Calculated properties

Task: estimate the r2SCAN+D3(BJ) result for a sheet of InSbSe (Pm) (1 layer).
Answer: hole mass (harmonic mean over directions) 3.351 m_e

Q: What does hybrid DFT (HSE06) give for B3AlNAsP2 (Pm)?
A: The hole mass (harmonic mean over directions) is 0.287 m_e and the energy of mixing from B3AlNP3 and B3AlNAs3 in the Amm2 structure is 23.98 meV/atom.

Q: What does DFT (PBEsol) give for ordered LiHf1.5Zr0.5N3 (Cm, #8) (remark: doubtful: it relaxed to a cell whose proportions differ from the given one's by over 8%)?
A: The hole mass (harmonic mean over directions) is 0.752 m_e and the energy of mixing from LiHf2N3 and LiZr2N3 in the P-3m1 structure is 0.358 meV/atom.

Q: What does MS0 give for the strontium lanthanum tantalum oxide Sr2LaTaO6 (C2/m, #12)?
A: The hole mass (harmonic mean over directions) is 3.439 m_e.

Task: estimate the DFT (r2SCAN) result for Hg4Mg2SeS5 (P1, #1).
Answer: hole mass (harmonic mean over directions) 0.277 m_e, shear modulus (Hill average) 15.99 GPa, Young's modulus (Hill average) 43.86 GPa, energy of mixing from MgHg2S3 and MgHg2Se3 in the Cm structure 5.383 meV/atom, Poisson's ratio (Hill average) 0.372 and longitudinal speed of sound in a polycrystal 3.631 km/s

Q: What does PBEsol+D3(BJ) give for ordered K1.5Rb0.5Al2As2O (P1, #1) (remark: doubtful)?
A: The hole mass (harmonic mean over directions) is 0.408 m_e.

Task: estimate the rVV10 result for the tin tungsten molybdenum sulfide Sn2WMo2S10 (Cm, #8) (remark: doubtful).
Answer: hole mass (harmonic mean over directions) 0.359 m_e

Q: What does HLE16 give for RbGeVCl6 (P312, #149) (remark: doubtful)?
A: The hole mass (harmonic mean over directions) is 5.289 m_e.

Q: What does DFT (PBEsol) give for SnAu2BaSe2S2 (C2, #5)?
A: The hole mass (harmonic mean over directions) is 0.499 m_e and the energy of mixing from BaAu2SnS4 and BaAu2SnSe4 in the I222 structure is 5.261 meV/atom.

Q: What does r2SCAN+rVV10 give for Sn3SSe5 (P31m, #157)?
A: The hole mass (harmonic mean over directions) is 1.154 m_e.

Task: estimate the r2SCAN+D3(BJ)-ATM result for FrSeO2F (P21/m, #11).
Answer: hole mass (harmonic mean over directions) 3.354 m_e

Q: What does DFT (PBEsol) give for In2HfSiO7 (Cm) (remark: doubtful)?
A: The hole mass (harmonic mean over directions) is 2.679 m_e.

Q: What does DFT-LDA give for ordered In0.125Ga0.125Al0.75Sb (Cm, #8)?
A: The hole mass (harmonic mean over directions) is 0.139 m_e.

Task: estimate the hybrid DFT (HSE06) result for MgZnC2N4 (P2/m) (remark: doubtful).
Answer: hole mass (harmonic mean over directions) 0.793 m_e

Task: estimate the optPBE-vdW result for AgSbS2 (Pnma).
Answer: hole mass (harmonic mean over directions) 1.442 m_e

Task: estimate the SCAN result for Bi3Sb3S4Te5 (P1, #1).
Answer: hole mass (harmonic mean over directions) 0.271 m_e